{"compound": "Li3Cu2Ga5Se10", "space_group": "C222, orthorhombic", "method": "r2SCAN+rVV10", "net moment [μB/atom]": 0.00}
{"compound": "Ti3Mn6ZnAl2", "space_group": "Immm, orthorhombic", "method": "DFT (PBE)", "density [g/cm³]": 6.19, "energy above competing phases [meV/atom]": 70, "cohesive energy [eV/atom]": 4.15, "states at Fermi level [per eV per atom]": 0.53}